DFT results

Si(100) p(2×2) with buckled dimers and no adsorbates, reaction TaCl5 → TaCl4* + Cl* (dissociative adsorption), in-plane supercell area of 1.18 nm²
functional: RPBE//r2SCAN+rVV10
remark: not checked against measurements
E_ads before reaction (negative = bound): 0.02 eV
ΔE from reactants at infinite separation to product: -1.06 eV
reaction energy referenced to the separated reactants, for the most favorable site found: -0.91 eV

CoAl (space group Pm-3m), Br(i) diffusion, in 1 bar HBr + 1 bar H2, dilute limit assumed, compound phases excluded
functional: PBEsol + harmonic transition-state theory on rescaled r2SCAN geometries and vibrations
remark: not checked against measurements; run without spin, though r2SCAN would give the crystal moments; the small cell strains the interstitial, raising its energy; the small cell strains the saddle, raising its energy
log10 P (permeability in atoms/m/s, T = 100 °C): -122.0
log10 P (permeability in atoms/m/s, T = 400 °C): -60.1
log10 P (permeability in atoms/m/s, T = 800 °C): -31.3

OH-terminated m-HfO2(001) (7.6 bridging OH nm⁻²), F atom (in C5HF6O2; bonded to C; one of 6 alike) of reacted hexafluoroacetylacetone (enol) (split into C5HF6O2 (on Hf) and H (on O)), surface concentration Γ = 0.95 nm⁻²
functional: r2SCAN ΔSCF on r2SCAN+rVV10 geometries
remark: not checked against measurements; other products may be lower
F 1s binding energy shift with respect to F bonded to C in Hhfac vapor, average of 6 like atoms: -1.27 eV
initial-state part of the F 1s shift (relative to F bonded to C in gaseous Hhfac, a mean over 6 such atoms): -0.52 eV
final-state (screening) part of the F 1s shift (relative to F bonded to C in gaseous Hhfac, a mean over 6 such atoms): -0.75 eV

the gas-phase protolysis HfCl4 + CH3C(O)OH → Hf(CH3C(O)O)Cl3 + HCl
functional: transition-state theory with Eckart tunneling on ωB97M-V//ωB97X-D3(BJ)
remark: this method missed its lab check on rates; overstated, as the saddle lies below the reactants
common logarithm of the limiting high-pressure reaction probability per collision at 100 °C: -3.8
common logarithm of the limiting high-pressure reaction probability per collision at 200 °C: -4.1
common logarithm of the limiting high-pressure reaction probability per collision at 300 °C: -4.3
common logarithm of the limiting high-pressure reaction probability per collision at 400 °C: -4.4